Calculated properties

Within r2SCAN+rVV10 shifted to the HSE06 gap, monoclinic (CO2)(Cl2) [#12] is found to have a refractive index extrapolated to infinite wavelength of 1.60, an electronic contribution to the dielectric constant of 2.56, a n(589 nm) of 1.62, a Δn (long-wavelength limit) of 0.413, a birefringence Δn at 589 nm of 0.430 and an Abbe number Vd of 54. Within r2SCAN shifted to the HSE06 gap, KAsH [C2/m] is found to have a refractive index extrapolated to infinite wavelength of 2.19, an electronic contribution to the dielectric constant of 4.81, a n(589 nm) of 2.30, a Δn (long-wavelength limit) of 0.340, a birefringence Δn at 589 nm of 0.641 and a threshold energy for direct absorption of 1 per micrometer of 1.03 eV. Within r2SCAN+rVV10 shifted to the HSE06 gap, orthorhombic K3InI4 [#65] is found to have a refractive index extrapolated to infinite wavelength of 1.91, an electronic contribution to the dielectric constant of 3.66, a n(589 nm) of 1.99, a Δn (long-wavelength limit) of 0.001, a birefringence Δn at 589 nm of 0.001 and an Abbe number Vd of 15. Experimentally, Tl2Cd2(SO4)3 (P213) has a refractive index of 1.73 (at 589 nm). Within r2SCAN shifted to the HSE06 gap, orthorhombic thallium cadmium sulfate (Tl2Cd2(SO4)3) [#19] is found to have a refractive index extrapolated to infinite wavelength of 1.76, an electronic contribution to the dielectric constant of 3.10, a n(589 nm) of 1.78, a Δn (long-wavelength limit) of 0.004, a birefringence Δn at 589 nm of 0.004 and an Abbe number Vd of 47. trigonal NaCuZrCl6 [#163] was studied in r2SCAN+rVV10 shifted to the HSE06 gap, where its refractive index extrapolated to infinite wavelength equals 1.91, its electronic contribution to the dielectric constant equals 3.65, its n(589 nm) equals 2.02, its Δn (long-wavelength limit) equals 0.102, its birefringence Δn at 589 nm equals 0.187 and its threshold energy for direct absorption of 1 per micrometer equals 2.72 eV. alpha-yttrium sulfide fluoride was studied in r2SCAN shifted to the HSE06 gap, where its refractive index extrapolated to infinite wavelength equals 2.31, its electronic contribution to the dielectric constant equals 5.32, its n(589 nm) equals 2.41, its Δn (long-wavelength limit) equals 0.184, its birefringence Δn at 589 nm equals 0.239 and its threshold energy for direct absorption of 1 per micrometer equals 2.69 eV. Within r2SCAN+rVV10 shifted to the HSE06 gap, triclinic C8H28Cu2N12O6S6 [#2] is found to have a refractive index extrapolated to infinite wavelength of 1.79, an electronic contribution to the dielectric constant of 3.20, a n(589 nm) of 1.83, a Δn (long-wavelength limit) of 0.104, a birefringence Δn at 589 nm of 0.110 and an Abbe number Vd of 25. MgUI6 [P-31m] was studied in r2SCAN+rVV10 shifted to the HSE06 gap, where its refractive index extrapolated to infinite wavelength equals 2.05, its electronic contribution to the dielectric constant equals 4.20, its n(589 nm) equals 2.14, its Δn (long-wavelength limit) equals 0.065, its birefringence Δn at 589 nm equals 0.071 and its threshold energy for direct absorption of 1 per micrometer equals 2.66 eV.